DFT results

[r²SCAN] InGaZnO4 (amorphous), O atom (neighbours Ga at 1.86 Å (which has 4 O), Ga at 1.92 Å (5 O), Zn at 2.20 Å (5 O), In at 2.22 Å (6 O)), pristine, quenched model 3 (remark: not checked against measurements; a learned potential made the glass): O 1s XPS binding energy shift (initial-state approximation) referenced to the mean of all O sites in the defect-free film = 0.31 eV